First-principles data

compound & symmetry & system & theory & remark & result \\
\hline
Ca3FeNb2O9 & P-3m1 & - & DFT (PBEsol) & doubtful: the run may have ended in a false, metastable or unconverged electronic or spin state & density of states within about 0.4 eV of the Fermi level 0.160 states/eV per atom; spin polarisation near the Fermi level -86.23 %; largest spin moment on one atom 3.567 μB \\
Ru2NiAl2 & I4mm & -1.2% uniaxial strain along [001] & DFT (PBEsol) & - & density of states within about 0.2 eV of the Fermi level 1.086 states/eV per atom; energy relative to the unstrained cell 0.939 meV/atom; uniaxial stress, positive in tension -2.035 GPa \\
Ga3Al3P4As2 & P3m1 & - & Hartree-Fock & - & volume 22.1 Å³/atom \\
PbCd2SnS4 & Pmmm & - & PET-MAD-S 1.6 (machine-learned potential) & - & energy of formation -0.60 eV/atom \\
RuO4 & C2/c & - & DD-r2SCANH & - & calculated smallest direct gap 4.754 eV \\
Zr2V2C3N & R-3m & - & r2SCAN meta-GGA & - & elastic constant C33 453.5 GPa; elastic constant C44 189.8 GPa; Poisson's ratio (Hill average) 0.239; longitudinal speed of sound in a polycrystal 8.688 km/s; transverse speed of sound in a polycrystal 5.084 km/s; elastic Debye temperature 760.8 K \\
RuF2Cl2 & Cmmm & - & DFT (PBEsol) & not the ground state & largest spin moment on one atom 1.526 μB \\
NbAg2 & P6/mmm & +1.12% shear strain between [0001] and [1-100] & PET-MAD-S 1.6 (machine-learned potential) & - & energy relative to the unstrained cell 0.144 meV/atom; shear stress 0.257 GPa \\